Relaxed structures from a DFT study of WF6 adsorbed on bare WC(0001), ending in W

They can include metastable forms and reference structures, such as a clean host or a free molecule. Learned potentials proposed many of the starting structures, and made any amorphous part.

A slab (C36F6W49), relaxed in r2SCAN+rVV10 with the first 36 atoms held:
91
Lattice="10.0706 0 0 -5.0353 8.7213 0 0 0 29" pbc="T T F"
W 0 0 5
W 5.035 0 5
W 2.518 1.454 5
W 7.553 1.454 5
W 0 2.907 5
W 5.035 2.907 5
W -2.518 4.361 5
W 2.518 4.361 5
W 0 5.814 5
W 5.035 5.814 5
W -2.518 7.268 5
W 2.518 7.268 5
C 1.679 0 6.416
C 6.714 0 6.416
C -0.839 1.454 6.416
C 4.196 1.454 6.416
C 1.679 2.907 6.416
C 6.714 2.907 6.416
C -0.839 4.361 6.416
C 4.196 4.361 6.416
C -3.357 5.814 6.416
C 1.679 5.814 6.416
C -0.839 7.268 6.416
C 4.196 7.268 6.416
W 0 0 7.833
W 5.035 0 7.833
W 2.518 1.454 7.833
W 7.553 1.454 7.833
W 0 2.907 7.833
W 5.035 2.907 7.833
W -2.518 4.361 7.833
W 2.518 4.361 7.833
W 0 5.814 7.833
W 5.035 5.814 7.833
W -2.518 7.268 7.833
W 2.518 7.268 7.833
C 1.676 2.906 9.246
C 4.196 4.363 9.247
C -3.355 8.719 9.249
C 6.712 0 9.26
C -0.84 1.453 9.255
C 4.198 1.451 9.253
C 6.715 2.91 9.258
C -0.842 4.363 9.255
C -3.352 5.809 9.255
C 1.677 5.822 9.254
C -0.836 7.27 9.255
C 4.193 7.268 9.252
W 5.037 0.002 10.682
W 2.517 1.452 10.664
W 7.552 1.45 10.669
W -0.001 2.911 10.666
W 5.035 2.909 10.662
W 2.513 4.367 10.653
W 7.553 4.355 10.688
W -0.002 5.821 10.674
W 5.039 5.813 10.663
W -2.51 7.263 10.668
W 2.514 7.275 10.685
W -5.031 8.713 10.665
C -0.817 1.442 12.086
C 4.203 1.448 12.1
C 1.675 2.915 12.078
C 6.688 2.906 12.137
C -0.852 4.365 12.123
C 4.181 4.374 12.066
C 1.678 5.839 12.094
C 6.726 5.787 12.117
C -0.828 7.29 12.118
C 4.188 7.265 12.101
C -3.351 8.708 12.086
C 1.662 8.709 12.147
W 2.522 1.443 13.427
W 0.042 2.935 13.447
W 2.482 4.367 13.411
W 5.024 5.832 13.434
W -2.519 7.262 13.445
W -4.977 8.668 13.449
W 5.008 0.044 13.54
W 7.559 1.46 13.465
W 4.956 2.939 13.47
W -0.021 5.789 13.454
W 7.529 4.369 13.556
W 2.519 7.22 13.606
F -0.678 1.422 14.803
F 2.425 7.385 15.494
W 6.411 1.936 15.648
F 4.763 3.011 15.593
F 5.224 0.401 15.84
F 7.26 3.728 15.812
F 7.754 1.249 16.709

A slab (C36F6W49), relaxed in rev-vdW-DF2 with the first 36 atoms held:
91
Lattice="10.1008 0 0 -5.0504 8.7475 0 0 0 29.087" pbc="T T F"
W 0 0 5.015
W 5.05 0 5.015
W 2.526 1.458 5.015
W 7.576 1.458 5.015
W 0 2.916 5.015
W 5.05 2.916 5.015
W -2.526 4.374 5.015
W 2.526 4.374 5.015
W 0 5.831 5.015
W 5.05 5.831 5.015
W -2.526 7.29 5.015
W 2.526 7.29 5.015
C 1.684 0 6.435
C 6.734 0 6.435
C -0.842 1.458 6.435
C 4.209 1.458 6.435
C 1.684 2.916 6.435
C 6.734 2.916 6.435
C -0.841 4.374 6.435
C 4.209 4.374 6.435
C -3.367 5.831 6.435
C 1.684 5.831 6.435
C -0.842 7.29 6.435
C 4.209 7.29 6.435
W 0 0 7.857
W 5.05 0 7.857
W 2.526 1.458 7.857
W 7.576 1.458 7.857
W 0 2.916 7.857
W 5.05 2.916 7.857
W -2.526 4.374 7.857
W 2.526 4.374 7.857
W 0 5.831 7.857
W 5.05 5.831 7.857
W -2.526 7.29 7.857
W 2.526 7.29 7.857
C 1.683 0.001 9.277
C 6.734 0.004 9.281
C 4.211 1.462 9.281
C 9.256 1.461 9.281
C 1.682 2.916 9.278
C 6.735 2.915 9.289
C -0.846 4.374 9.281
C 4.211 4.372 9.28
C -3.365 5.83 9.28
C 1.684 5.833 9.277
C -0.841 7.291 9.278
C 4.21 7.289 9.278
W 5.053 0.006 10.703
W 10.098 0.002 10.697
W 2.528 1.461 10.7
W 7.573 1.463 10.715
W -0.005 2.917 10.703
W 5.054 2.916 10.714
W 2.527 4.372 10.698
W 7.574 4.37 10.714
W -0.004 5.831 10.7
W 5.054 5.825 10.701
W -2.524 7.288 10.698
W 2.525 7.293 10.697
C 1.684 -0.001 12.126
C 6.735 0.008 12.139
C 4.219 1.478 12.143
C 9.25 1.46 12.14
C 1.681 2.918 12.129
C -0.865 4.374 12.143
C 4.213 4.359 12.141
C -3.358 5.819 12.142
C 1.681 5.829 12.127
C -0.843 7.292 12.128
C 4.209 7.285 12.125
C 6.736 2.911 12.202
W 2.518 1.456 13.489
W 0.025 2.918 13.492
W 2.517 4.385 13.484
W 0.001 5.838 13.488
W 5.035 5.862 13.484
W -2.529 7.302 13.484
W 2.512 7.272 13.48
W -5.03 8.746 13.48
W -0.015 8.728 13.494
W 7.597 1.417 13.574
W 5.005 2.915 13.577
W -2.502 4.408 13.578
F 7.871 0.982 15.624
F 5.023 3.201 15.666
F 7.313 4.548 15.666
W 6.894 2.647 16.249
F 5.968 1.253 17.045
F -1.537 2.774 17.046
F 6.281 3.686 17.691

A slab (C36F6W49), relaxed in vdW-DF2 with the first 36 atoms held:
91
Lattice="10.3133 0 0 -5.1566 8.9315 0 0 0 29.6989" pbc="T T F"
W 0 0 5.12
W 5.156 0 5.12
W 2.579 1.489 5.12
W 7.735 1.489 5.12
W 0 2.977 5.12
W 5.156 2.977 5.12
W -2.579 4.466 5.12
W 2.579 4.466 5.12
W 0 5.954 5.12
W 5.156 5.954 5.12
W -2.579 7.443 5.12
W 2.579 7.443 5.12
C 1.719 0 6.571
C 6.876 0 6.571
C -0.859 1.489 6.571
C 4.297 1.489 6.571
C 1.719 2.977 6.571
C 6.876 2.977 6.571
C -0.859 4.466 6.571
C 4.297 4.466 6.571
C -3.438 5.954 6.571
C 1.72 5.954 6.571
C -0.859 7.443 6.571
C 4.297 7.443 6.571
W 0 0 8.022
W 5.156 0 8.022
W 2.579 1.489 8.022
W 7.735 1.489 8.022
W 0 2.977 8.022
W 5.156 2.977 8.022
W -2.579 4.466 8.022
W 2.579 4.466 8.022
W 0 5.954 8.022
W 5.156 5.954 8.022
W -2.579 7.443 8.022
W 2.579 7.443 8.022
C 1.718 0.001 9.469
C 6.876 0.004 9.474
C 4.3 1.493 9.474
C 9.45 1.491 9.474
C 1.718 2.978 9.47
C 6.877 2.976 9.484
C -0.864 4.466 9.474
C 4.3 4.464 9.473
C -3.436 5.952 9.473
C 1.719 5.955 9.469
C -0.858 7.444 9.47
C 4.298 7.442 9.47
W 5.16 0.006 10.923
W 10.31 0.002 10.917
W 2.581 1.491 10.919
W 7.732 1.494 10.94
W -0.007 2.978 10.923
W 5.16 2.977 10.936
W 2.58 4.464 10.917
W 7.733 4.462 10.936
W 5.161 5.947 10.921
W -0.004 5.954 10.918
W -2.577 7.441 10.917
W 2.579 7.447 10.917
C 6.878 0.01 12.39
C 4.309 1.511 12.39
C 9.442 1.489 12.391
C 1.715 2.978 12.373
C 4.302 4.447 12.389
C -0.885 4.466 12.389
C -3.427 5.939 12.39
C 1.717 5.952 12.372
C -0.86 7.446 12.373
C 4.298 7.437 12.37
C -3.438 8.93 12.372
C 6.878 2.97 12.46
W 2.572 1.486 13.763
W 0.035 2.978 13.766
W 2.57 4.478 13.758
W 0.001 5.96 13.762
W 5.137 5.991 13.761
W 2.562 7.421 13.755
W -2.583 7.456 13.758
W -5.131 8.93 13.754
W -0.019 8.902 13.768
W 7.76 1.444 13.865
W 5.098 2.976 13.857
W -2.547 4.511 13.857
F 8.036 0.999 15.958
F 5.16 3.219 15.994
F 7.5 4.592 15.994
W 7.051 2.683 16.664
F 6.118 1.258 17.468
F -1.559 2.798 17.464
F 6.402 3.787 18.083

A slab (C36F6W49), relaxed in rev-vdW-DF2 with the first 36 atoms held:
91
Lattice="10.1008 0 0 -5.0504 8.7475 0 0 0 29.087" pbc="T T F"
W 0 0 5.015
W 5.05 0 5.015
W 2.526 1.458 5.015
W 7.576 1.458 5.015
W 0 2.916 5.015
W 5.05 2.916 5.015
W -2.526 4.374 5.015
W 2.526 4.374 5.015
W 0 5.831 5.015
W 5.05 5.831 5.015
W -2.526 7.29 5.015
W 2.526 7.29 5.015
C 1.684 0 6.435
C 6.734 0 6.435
C -0.842 1.458 6.435
C 4.209 1.458 6.435
C 1.684 2.916 6.435
C 6.734 2.916 6.435
C -0.841 4.374 6.435
C 4.209 4.374 6.435
C -3.367 5.831 6.435
C 1.684 5.831 6.435
C -0.842 7.29 6.435
C 4.209 7.29 6.435
W 0 0 7.857
W 5.05 0 7.857
W 2.526 1.458 7.857
W 7.576 1.458 7.857
W 0 2.916 7.857
W 5.05 2.916 7.857
W -2.526 4.374 7.857
W 2.526 4.374 7.857
W 0 5.831 7.857
W 5.05 5.831 7.857
W -2.526 7.29 7.857
W 2.526 7.29 7.857
C 1.684 0.001 9.288
C 6.735 0.002 9.276
C -0.839 1.456 9.281
C 4.206 1.458 9.28
C 1.684 2.91 9.282
C 6.737 2.921 9.28
C -0.844 4.374 9.28
C 4.209 4.373 9.277
C -3.367 5.832 9.285
C 1.682 5.833 9.276
C -0.844 7.292 9.284
C 4.211 7.293 9.282
W 5.052 0.007 10.701
W 2.524 1.451 10.716
W 7.582 1.461 10.697
W 0.001 2.909 10.703
W 5.051 2.918 10.695
W -2.527 4.381 10.712
W 2.522 4.369 10.69
W -0.001 5.831 10.7
W 5.049 5.833 10.7
W -2.528 7.293 10.707
W 2.525 7.291 10.699
W -5.047 8.745 10.713
C 6.734 0.007 12.124
C 9.27 1.435 12.147
C 4.195 1.456 12.14
C 1.691 2.89 12.134
C 6.737 2.924 12.133
C -0.842 4.37 12.14
C 4.2 4.37 12.117
C 1.679 5.825 12.12
C -0.834 7.297 12.132
C 4.217 7.297 12.143
C 1.672 0.005 12.19
C 6.703 5.839 12.171
W 5.1 0.05 13.496
W 7.57 1.463 13.478
W -0.023 2.949 13.485
W 5.053 2.906 13.476
W 7.556 4.338 13.524
W 2.497 4.383 13.459
W 0.028 5.801 13.496
W 4.992 5.807 13.535
W -2.536 7.266 13.546
W 2.528 7.298 13.47
W 2.527 1.514 13.637
W 5.023 8.721 13.579
F -0.679 7.313 14.892
F 2.462 1.558 15.541
F 4.757 5.869 15.68
W -3.719 7.014 15.8
F 5.076 8.524 15.787
F -2.869 5.463 16.453
F -2.554 8.044 16.803

A slab (C36F6W49), relaxed in vdW-DF2 with the first 36 atoms held:
91
Lattice="10.3133 0 0 -5.1566 8.9315 0 0 0 29.6989" pbc="T T F"
W 0 0 5.12
W 5.156 0 5.12
W 2.579 1.489 5.12
W 7.735 1.489 5.12
W 0 2.977 5.12
W 5.156 2.977 5.12
W -2.579 4.466 5.12
W 2.579 4.466 5.12
W 0 5.954 5.12
W 5.156 5.954 5.12
W -2.579 7.443 5.12
W 2.579 7.443 5.12
C 1.719 0 6.571
C 6.876 0 6.571
C -0.859 1.489 6.571
C 4.297 1.489 6.571
C 1.719 2.977 6.571
C 6.876 2.977 6.571
C -0.859 4.466 6.571
C 4.297 4.466 6.571
C -3.438 5.954 6.571
C 1.72 5.954 6.571
C -0.859 7.443 6.571
C 4.297 7.443 6.571
W 0 0 8.022
W 5.156 0 8.022
W 2.579 1.489 8.022
W 7.735 1.489 8.022
W 0 2.977 8.022
W 5.156 2.977 8.022
W -2.579 4.466 8.022
W 2.579 4.466 8.022
W 0 5.954 8.022
W 5.156 5.954 8.022
W -2.579 7.443 8.022
W 2.579 7.443 8.022
C 1.72 0.001 9.483
C 6.875 0.002 9.468
C -0.856 1.486 9.473
C 4.295 1.489 9.473
C 1.72 2.971 9.474
C 6.879 2.982 9.472
C -0.861 4.466 9.473
C 4.298 4.466 9.469
C -3.437 5.955 9.479
C 1.717 5.956 9.467
C -0.862 7.446 9.478
C 4.299 7.446 9.475
W 5.156 0.007 10.922
W 2.578 1.481 10.941
W 7.741 1.491 10.913
W 0.004 2.968 10.921
W 5.158 2.981 10.913
W -2.578 4.474 10.93
W 2.577 4.462 10.908
W -0.001 5.954 10.92
W 5.156 5.957 10.92
W -2.581 7.447 10.931
W 2.576 7.445 10.917
W -5.153 8.928 10.935
C 1.706 0.002 12.45
C 6.873 0.009 12.369
C 4.287 1.488 12.388
C 9.465 1.463 12.392
C 1.73 2.95 12.378
C 6.881 2.985 12.376
C -0.854 4.46 12.385
C 4.292 4.467 12.361
C 1.713 5.946 12.364
C 6.841 5.965 12.423
C -0.861 7.449 12.391
C 4.305 7.45 12.392
W 7.729 1.495 13.749
W 5.164 2.968 13.747
W 2.55 4.479 13.729
W 2.584 7.452 13.741
W 5.218 0.06 13.775
W -0.024 3.015 13.758
W 7.72 4.418 13.794
W 0.039 5.913 13.773
W 5.094 5.922 13.815
W -2.603 7.404 13.837
W 2.582 1.56 13.923
W 5.116 8.913 13.857
F -0.641 7.468 15.208
F 2.511 1.586 15.859
F 4.904 6.003 16.009
F 5.196 8.71 16.105
W -3.766 7.185 16.161
F -2.896 5.608 16.82
F -2.592 8.248 17.174
